We ran r²SCAN+rVV10 on a Pt substitutional on Mn in Mn1 N3 Sr3 in Cmcm (1 in 4) and found that its substitution energy E_sub is 2.26 eV.
When an As substitutional on S (site 2 of 4) in Mo1 S8 Sn1 W2 in P-6m2 (1 in 24) is calculated with rVV10, the substitution energy E_sub is 1.83 eV.
We ran DFT-LDA on Pd substituting for Cu in IrRhCuSi in F-43m (1 in 8) (remark: doubtful: it includes the strain energy of another functional's geometry) and found that its substitution energy E_sub is 1.13 eV.
We ran HSE06 hybrid DFT on a Zn substitutional on Ag (next to 11 Ag and 1 As) in Ag8 As1 in I4/mmm (1 in 24) (remark: doubtful: it includes the strain energy of another functional's geometry) and found that its substitution energy E_sub is -0.09 eV.
When an As substitutional on Te (site 2 of 3) in Cd4 Hg1 Se2 Te3 in Cm (1 in 9) is calculated with MACE-MPA-0+D3(BJ) (machine-learned potential), the substitution energy E_sub is 0.70 eV.
We ran DFT (PBEsol) on a Cd substitutional on Mg in Ga2 Mg1 Nb1 in P4/mmm (1 in 8) and found that its substitution energy E_sub is 0.43 eV.
We ran HSE06 hybrid DFT on a Ru substitutional on Ir (next to 12 Ir) in Ir7 Nb1 in Fm-3m (1 in 28) (remark: doubtful) and found that its substitution energy E_sub is -0.23 eV.
When an I substitutional on Te in kawazulite (Bi2Te2Se) (1 in 14) is calculated with DFT-LDA, the substitution energy E_sub is -0.22 eV.
When a Ge substitutional on Si (site 2 of 5) in ordered Sn0.2Si0.8 in Cm (1 in 24) is calculated with BLYP (remark: doubtful: it includes the strain energy of another functional's geometry), the substitution energy E_sub is 0.06 eV.
When a Ba substitutional on Sr in In2 O6 Sn1 Sr1 in R3 (1 in 4) is calculated with SevenNet-l3i5+D3(BJ) (machine-learned potential), the substitution energy E_sub is 0.70 eV.
When Ti substituting for Zr in MgSc2Zr in P4/mmm (1 in 8) is calculated with r²SCAN+SOC (remark: doubtful: it includes the strain energy of another functional's geometry), the substitution energy E_sub is 0.32 eV.
We ran AM05 on a Bi substitutional on Se (site 2 of 8) in Se8 V9 in P1 (1 in 16) (remark: doubtful: it includes the strain energy of another functional's geometry) and found that its substitution energy E_sub is 2.41 eV.
When a Pb substitutional on Al (next to 2 As and 2 P) in Al2 As3 Ga4 P3 in Pm (1 in 4) is calculated with r²SCAN+rVV10, the substitution energy E_sub is 2.55 eV.
When an As substitutional on Sc in thortveitite (scandium disilicate) (1 in 8) is calculated with MS0 (remark: doubtful: it includes the strain energy of another functional's geometry), the substitution energy E_sub is 7.84 eV.
When a Zn substitutional on Fe in Fe2 Ga1 O9 Sr3 in P-3m1 (1 in 6) is calculated with DFT (PBEsol), the substitution energy E_sub is 1.54 eV.
We ran PET-OMat-S (machine-learned potential) on an Al substitutional on Pt (site 4 of 4) in Fe3 Pt5 in P2/m (1 in 20) and found that its substitution energy E_sub is -1.13 eV.
When a Ga substitutional on Si (5-fold site) in Ir4 La2 Si3 V1 in P-4m2 (1 in 9) is calculated with PET-OMat-S (machine-learned potential), the substitution energy E_sub is 0.89 eV.
When a Ga substitutional on Sn (site 1 of 3) in Ag1 Ba2 In3 Sn4 in C222 (1 in 12) is calculated with MS1 (remark: doubtful: it includes the strain energy of another functional's geometry), the substitution energy E_sub is -0.13 eV.
We ran DFT (PBEsol) on an O substitutional on N in Al1 B1 N1 P1 in Pmc21 (1 in 8) and found that its substitution energy E_sub is -1.04 eV.
When a Si substitutional on Al (site 2 of 3) in Ag3 Al4 Au1 Sr2 in C222 (1 in 12) is calculated with optB88-vdW (remark: doubtful: it includes the strain energy of another functional's geometry), the substitution energy E_sub is 0.52 eV.
When Ca substituting for Lu in fergusonite LuNbO4 in C2/c (1 in 4) is calculated with MACE-MPA-0+D3(BJ) (machine-learned potential), the substitution energy E_sub is 3.31 eV.
We ran MACE-MPA-0 (machine-learned potential) on Y substituting for Zr in ZrTa2SiC4 in P3m1 (1 in 4) and found that its substitution energy E_sub is 0.72 eV.
When a Pt substitutional on Au in ordered Mg1.5Zn0.5Au in P4/mmm (1 in 16) is calculated with HSE06 hybrid DFT, the substitution energy E_sub is -0.80 eV.
We ran AM05 on a Sb substitutional on Sn (site 1 of 3) in ordered Sn0.1875Ge0.8125 in Cm (1 in 6) (remark: doubtful: it includes the strain energy of another functional's geometry) and found that its substitution energy E_sub is 0.13 eV.
We ran PET-MAD-S 1.6 (machine-learned potential) on an Al substitutional on In in Bi1 In2 Sb1 in P-4m2 (1 in 16) and found that its substitution energy E_sub is 0.13 eV.
When a Bi substitutional on Pb (site 4 of 4) in Mg1 Pb4 S2 Se3 in Cm (1 in 12) is calculated with DFT-LDA (remark: doubtful: it includes the strain energy of another functional's geometry), the substitution energy E_sub is 0.98 eV.
When an Al substitutional on Si (next to 5 Hf, 3 Pd and 1 Si) in Hf2 Pd1 Si2 in C2/m (1 in 12) is calculated with r2SCAN meta-GGA, the substitution energy E_sub is 0.58 eV.
We ran rVV10 on a Ge substitutional on In in In1 Mg3 in P63/mmc (1 in 12) (remark: doubtful: it includes the strain energy of another functional's geometry) and found that its substitution energy E_sub is 0.04 eV.
We ran SCAN+rVV10 on a Te substitutional on Ni in nickel orthosilicate (Ni2SiO4) in Fd-3m (1 in 8) (remark: doubtful: it includes the strain energy of another functional's geometry) and found that its substitution energy E_sub is 5.47 eV.
We ran OFR2 on a P substitutional on Si (site 5 of 8) in C1 Ge1 Si8 in Imm2 (1 in 40) (remark: doubtful: it includes the strain energy of another functional's geometry) and found that its substitution energy E_sub is 0.01 eV.
We ran PET-OMat-S (machine-learned potential) on Pb substituting for In in InGaAl2P4 in Amm2 (1 in 4) and found that its substitution energy E_sub is 1.35 eV.
We ran r²SCAN+SOC on a Cu substitutional on Ag in Ag1 Ga2 Se4 in P-42m (1 in 4) (remark: doubtful: it includes the strain energy of another functional's geometry) and found that its substitution energy E_sub is -0.24 eV.